Computed values

| Crystal | Case | Method | Remark | Atomic s spin population ρ_s in the PAW sphere [electrons] | p spin population ρ_p inside the atom's PAW sphere [electrons] | d component of the site-projected spin magnetisation (PAW sphere) [electrons] |
|---|---|---|---|---|---|---|
| a-InGaZnO4 (cooling rate 3 K/ps) | In atom (neighbours O at 2.05, 2.14, 2.29 and 2.41 Å; nearest metal Ga at 3.03 Å; 2.38 Å from the defect) with the most spin in its sphere at an O vacancy holding one H (charge 0; as H on metal; the missing O was bonded to 2 In, 1 Ga and 1 Zn; nearest metals In at 1.6 Å, Ga at 2.3 Å, Zn at 2.3 Å, In at 2.4 Å and Ga at 3.4 Å) | HSE06 on r²SCAN geometries | a learned potential made the glass; it may ionize in a larger cell; this form is never the stable one in HSE06 | 0.258 | 0.105 | -0.002 |